Calculated properties

* Sr₂CuGe (strontium copper germanide) (Amm2, No. 38): r2SCAN mean atomic volume 29 Å3/atom